r2SCAN+rVV10 run on BaSeF [C2/m] finished: electrons per atom (filled shells, Ba 5p) = 6.0, band centre from the valence band top (filled shells, Ba 5p) = -12.01 eV, electrons per atom (filled shells, Se 4p) = 4.7, band centre from the valence band top (filled shells, Se 4p) = -1.80 eV, electrons per atom (filled shells, F 2p) = 5.7, band centre from the valence band top (filled shells, F 2p) = -4.49 eV
r2SCAN run on Mg₃HfZn₄ [I4/mmm] finished: electrons per atom (filled shells, Hf 5d) = 4.2, band centre from the Fermi level (filled shells, Hf 5d) = -1.88 eV, electrons per atom (filled shells, Zn 3d) = 10, band centre from the Fermi level (filled shells, Zn 3d) = -7.47 eV
r2SCAN+rVV10 run on C₁₁H₉NO₄ [P2₁] finished: electrons per atom (filled shells, C 2p) = 2.6, band centre from the valence band top (filled shells, C 2p) = -4.57 eV, electrons per atom (filled shells, H 1s) = 0.7, band centre from the valence band top (filled shells, H 1s) = -5.03 eV, electrons per atom (filled shells, O 2p) = 4.6, band centre from the valence band top (filled shells, O 2p) = -3.31 eV
r2SCAN run on Sc3HfAl8 [P3m1] finished: electrons per atom (filled shells, Sc 3d) = 1.9, band centre from the Fermi level (filled shells, Sc 3d) = -1.48 eV, electrons per atom (filled shells, Hf 5d) = 3.2, band centre from the Fermi level (filled shells, Hf 5d) = -1.79 eV, electrons per atom (filled shells, Al 3p) = 2.4, band centre from the Fermi level (filled shells, Al 3p) = -3.55 eV
r2SCAN run on Ba₃Ag₂In [Cmmm] finished: electrons per atom (filled shells, In 5p) = 3.1, band centre from the Fermi level (filled shells, In 5p) = -0.90 eV
r2SCAN+U run on Cu₂AuF₆ [C2/c] finished: electrons per atom (filled shells, Cu 3d) = 9.1, band centre from the valence band top (filled shells, Cu 3d) = -4.19 eV, electrons per atom (filled shells, Au 5d) = 9.1, band centre from the valence band top (filled shells, Au 5d) = -2.74 eV, electrons per atom (filled shells, F 2p) = 5.7, band centre from the valence band top (filled shells, F 2p) = -4.49 eV
r2SCAN+rVV10 run on C15H16N2O5S [P-1] finished: electrons per atom (filled shells, N 2p) = 3.4, band centre from the valence band top (filled shells, N 2p) = -5.07 eV, electrons per atom (filled shells, S 3p) = 3.7, band centre from the valence band top (filled shells, S 3p) = -3.80 eV
r2SCAN run on Na₂SrSnS₄ [R3c] finished: electrons per atom (filled shells, Sn 5s) = 1.1, band centre from the valence band top (filled shells, Sn 5s) = -7.87 eV, electrons per atom (filled shells, Sn 5p) = 2.1, electrons per atom (filled shells, S 3p) = 5.0, band centre from the valence band top (filled shells, S 3p) = -1.35 eV
r2SCAN+rVV10 run on C₈H₁₄NO₇V [P1̄] finished: electrons per atom (filled shells, N 2p) = 2.4, band centre from the valence band top (filled shells, N 2p) = -5.68 eV, electrons per atom (filled shells, H 1s) = 0.6, band centre from the valence band top (filled shells, H 1s) = -4.94 eV, electrons per atom (filled shells, V 3d) = 3.0, band centre from the valence band top (filled shells, V 3d) = -3.48 eV
r2SCAN run on HfRhIrZn [F4̄3m] finished: electrons per atom (filled shells, Hf 5d) = 3.1, band centre from the Fermi level (filled shells, Hf 5d) = -3.59 eV, electrons per atom (filled shells, Rh 4d) = 8.4, band centre from the Fermi level (filled shells, Rh 4d) = -3.12 eV, electrons per atom (filled shells, Ir 5d) = 8.2, band centre from the Fermi level (filled shells, Ir 5d) = -3.26 eV
r2SCAN+rVV10 run on CaLa₂In₃Te₆ [C2/m] finished: electrons per atom (filled shells, Te 5s) = 1.7, band centre from the Fermi level (filled shells, Te 5s) = -10.71 eV, electrons per atom (filled shells, Te 5p) = 4.6, band centre from the Fermi level (filled shells, Te 5p) = -2.24 eV
r2SCAN run on Mg6AuGa5 [Cmmm] finished: electrons per atom (filled shells, Au 5d) = 9.8, band centre from the Fermi level (filled shells, Au 5d) = -5.26 eV, electrons per atom (filled shells, Ga 4s) = 1.6, band centre from the Fermi level (filled shells, Ga 4s) = -6.02 eV, electrons per atom (filled shells, Ga 4p) = 2.9, band centre from the Fermi level (filled shells, Ga 4p) = -3.07 eV
r2SCAN run on Rb₂CuCl₂F₄ [I4/mmm] finished: electrons per atom (filled shells, Rb 4p) = 6.0, band centre from the valence band top (filled shells, Rb 4p) = -8.77 eV, electrons per atom (filled shells, Cu 3d) = 9.0, band centre from the valence band top (filled shells, Cu 3d) = -2.45 eV, electrons per atom (filled shells, Cl 3p) = 5.0, band centre from the valence band top (filled shells, Cl 3p) = -3.10 eV
r2SCAN+rVV10 run on C₁₆H₂₄N₂NiO₁₄S₂ [P1̄] finished: electrons per atom (filled shells, N 2p) = 1.9, band centre from the valence band top (filled shells, N 2p) = -8.59 eV, electrons per atom (filled shells, H 1s) = 0.5, band centre from the valence band top (filled shells, H 1s) = -6.77 eV, electrons per atom (filled shells, Ni 3d) = 8.2, band centre from the valence band top (filled shells, Ni 3d) = -1.07 eV
r2SCAN+rVV10 run on LiIn(IO₃)₄ [P1̄] finished: electrons per atom (filled shells, O 2p) = 4.9, band centre from the valence band top (filled shells, O 2p) = -2.31 eV
r2SCAN run on K₂HI₂O₆Cl [Pca2₁] finished: electrons per atom (filled shells, Cl 3p) = 5.7, band centre from the valence band top (filled shells, Cl 3p) = -0.97 eV, electrons per atom (filled shells, O 2p) = 5.0, band centre from the valence band top (filled shells, O 2p) = -2.36 eV
r2SCAN run on K3SmSi2O7 [P63/mcm] finished: electrons per atom (filled shells, K 3p) = 6.0, band centre from the valence band top (filled shells, K 3p) = -12.13 eV, electrons per atom (filled shells, Sm 5d) = 1.3, band centre from the valence band top (filled shells, Sm 5d) = -2.65 eV, electrons per atom (filled shells, Si 3p) = 0.9, band centre from the valence band top (filled shells, Si 3p) = -3.60 eV
r2SCAN run on La11Rh4Ag9 [Cmmm] finished: electrons per atom (filled shells, Ag 4d) = 9.7, band centre from the Fermi level (filled shells, Ag 4d) = -4.97 eV
r2SCAN run on ScAsO₃ [C2/c] finished: electrons per atom (filled shells, O 2p) = 5.0, band centre from the valence band top (filled shells, O 2p) = -2.82 eV
r2SCAN+rVV10 run on C₄H₁₀I₃NZr [P1̄] finished: electrons per atom (filled shells, N 2p) = 3.7, band centre from the valence band top (filled shells, N 2p) = -3.81 eV, electrons per atom (filled shells, H 1s) = 0.7, band centre from the valence band top (filled shells, H 1s) = -5.11 eV, electrons per atom (filled shells, Zr 4d) = 2.4, band centre from the valence band top (filled shells, Zr 4d) = -2.47 eV
r2SCAN run on ScAlO₃ [R3̄] finished: electrons per atom (filled shells, Sc 3d) = 1.2, band centre from the valence band top (filled shells, Sc 3d) = -2.39 eV, electrons per atom (filled shells, Al 3p) = 0.6, band centre from the valence band top (filled shells, Al 3p) = -3.26 eV, electrons per atom (filled shells, O 2p) = 5.1, band centre from the valence band top (filled shells, O 2p) = -1.96 eV
r2SCAN run on Y3Ni4Ge4 [Immm] finished: electrons per atom (filled shells, Y 4d) = 2.1, band centre from the Fermi level (filled shells, Y 4d) = -2.55 eV, electrons per atom (filled shells, Ni 3d) = 8.9, band centre from the Fermi level (filled shells, Ni 3d) = -1.96 eV, electrons per atom (filled shells, Ge 4s) = 1.4, band centre from the Fermi level (filled shells, Ge 4s) = -9.16 eV
r2SCAN+rVV10 run on CuScTe₂ [P4̄2₁m] finished: electrons per atom (filled shells, Cu 3d) = 9.8, band centre from the valence band top (filled shells, Cu 3d) = -2.39 eV, electrons per atom (filled shells, Sc 3d) = 1.8, band centre from the valence band top (filled shells, Sc 3d) = -2.83 eV, electrons per atom (filled shells, Te 5s) = 1.8, band centre from the valence band top (filled shells, Te 5s) = -11.57 eV
r2SCAN+U run on RaCuAmO₂(BO₃) [P4bm] finished: electrons per atom (filled shells, Cu 3d) = 9.3, band centre from the valence band top (filled shells, Cu 3d) = -4.52 eV, electrons per atom (filled shells, Am 6d) = 1.2, band centre from the valence band top (filled shells, Am 6d) = -4.53 eV, electrons per atom (filled shells, Am 5f) = 6.2, band centre from the valence band top (filled shells, Am 5f) = -0.51 eV
r2SCAN run on LaFePdSb₂ [P2₁/m] finished: electrons per atom (filled shells, La 5d) = 2.2, band centre from the Fermi level (filled shells, La 5d) = -2.57 eV, electrons per atom (filled shells, La 4f) = 0.2, band centre from the Fermi level (filled shells, La 4f) = -1.66 eV, electrons per atom (filled shells, Fe 3d) = 6.8, band centre from the Fermi level (filled shells, Fe 3d) = -2.46 eV
r2SCAN+rVV10 run on Ca₄SbTe₃ [Pm3̄m] finished: electrons per atom (filled shells, Sb 5s) = 1.8, band centre from the Fermi level (filled shells, Sb 5s) = -7.91 eV, electrons per atom (filled shells, Sb 5p) = 4.6, band centre from the Fermi level (filled shells, Sb 5p) = -0.67 eV, electrons per atom (filled shells, Te 5s) = 1.8, band centre from the Fermi level (filled shells, Te 5s) = -10.24 eV
r2SCAN+rVV10 run on La₆GeBi₂Te₃ [C2/m] finished: electrons per atom (filled shells, La 5d) = 2.0, electrons per atom (filled shells, La 4f) = 0.2, band centre from the Fermi level (filled shells, La 4f) = -1.93 eV, electrons per atom (filled shells, Ge 4s) = 1.4, band centre from the Fermi level (filled shells, Ge 4s) = -7.69 eV, electrons per atom (filled shells, Ge 4p) = 3.1
r2SCAN run on Sr₂Ir₄Ge₃Sb [P4̄m2] finished: electrons per atom (filled shells, Sb 5s) = 1.6, band centre from the Fermi level (filled shells, Sb 5s) = -10.48 eV, electrons per atom (filled shells, Sb 5p) = 3.3, band centre from the Fermi level (filled shells, Sb 5p) = -4.41 eV
r2SCAN run on La₂Ag₂O₂TeSe [P4mm] finished: electrons per atom (filled shells, Ag 4d) = 9.9, band centre from the valence band top (filled shells, Ag 4d) = -4.09 eV, electrons per atom (filled shells, La 5d) = 1.3, band centre from the valence band top (filled shells, La 5d) = -3.65 eV, electrons per atom (filled shells, La 4f) = 0.2, band centre from the valence band top (filled shells, La 4f) = -2.77 eV
r2SCAN+rVV10 run on ScZr₂Te₄ [C2/m] finished: electrons per atom (filled shells, Te 5p) = 4.5, band centre from the Fermi level (filled shells, Te 5p) = -3.51 eV
r2SCAN run on Cm2AuP2O [C2/m] finished: electrons per atom (filled shells, P 3p) = 3.7, band centre from the Fermi level (filled shells, P 3p) = -3.72 eV, electrons per atom (filled shells, O 2p) = 4.8, band centre from the Fermi level (filled shells, O 2p) = -5.03 eV
r2SCAN run on La₃Mg₃Pd₂Pt [P6̄2m] finished: electrons per atom (filled shells, La 5d) = 2.4, band centre from the Fermi level (filled shells, La 5d) = -2.03 eV, electrons per atom (filled shells, La 4f) = 0.2, band centre from the Fermi level (filled shells, La 4f) = -1.89 eV, electrons per atom (filled shells, Pd 4d) = 9.3, band centre from the Fermi level (filled shells, Pd 4d) = -3.37 eV